Calculations on N on O's site in a stack of monoclinic HfO2(001) between TiN(111) electrodes (1.1 Å from the electrode's outer plane at interface 1, at a site bonded to 2 Hf + 1 Ti, 6.3×10¹³ per cm²) with HSE06 (remark: one site in one model; the defect moves or rebonds away from this site; only its sign was checked against measurements) yield a ΔSBH for electrons (positive = increase in effective work function) of -0.02 eV.